First-principles data

When phosphorus on the nitrogen site in cubic trihafnium tetranitride is calculated with r2SCAN with HSE06 band edges, the (+2/0) thermodynamic transition level above the valence band edge is 0.50 eV and the (+2/0) thermodynamic transition level below the conduction band edge is 1.45 eV.
When vanadium on the copper site in YCuOSe (space group P4/nmm, tetragonal) is calculated with DD-RSH-CAM, the (-1/-2) thermodynamic transition level above the valence band edge is 2.96 eV and the (-1/-2) thermodynamic transition level below the conduction band edge is 0.05 eV.
We ran HSE06 on a vacant selenium site in GeSb₂Se₄ (space group R3̄m, rhombohedral) (site 6c at 0 0 0.13) (remark: further charges may be stable) and found that its (+2/+1) thermodynamic transition level above the valence band edge is 0.41 eV, its (+2/+1) thermodynamic transition level below the conduction band edge is 0.00 eV, its (+1/0) thermodynamic transition level above the valence band edge is 0.41 eV and its donor ionization energy (+1/0) is 0.00 eV.
We ran r2SCAN with HSE06 band edges on aluminum on the silicon site in K-phase YSiO₂N (space group C2/c, monoclinic) (site 8f at 0.2 0.21 0.12) (remark: further charges may be stable; By its imaginary polar vibration the perfect crystal would distort at 0 K, and these numbers are for the undistorted form) and found that its acceptor ionization energy (0/-1) is 1.06 eV and its (0/-1) thermodynamic transition level below the conduction band edge is 4.71 eV.